DFT results

atomic H adsorbed on Ni-terminated δ-Ni2Si(100) (axes b < a < c) precovered with 11.5 H per nm², supercell area of 1.05 nm²; rev-vdW-DF2; shortest bond from adsorbate H to surface Ni 1.57 Å; shortest bond from adsorbate H to surface Si 1.71 Å